Q: What does AK13 give for Cs₃RbCa₂H₈ (Amm2, #38)?
A: The conduction-band effective mass is 1.36 m_0.